Calculated properties

low-density a-InGaZnO4 (ρ = 5.24 g/cm³), O atom (bonded to 1 In, 2 Ga and 1 Zn at 1.89 to 2.42 Å), defect-free, melt-quenched sample 2
functional: HSE06 on r2SCAN geometries
remark: such values missed their lab check; a learned potential made the glass
C_Q (e²qQ/h) of ¹⁷O: -2.77 MHz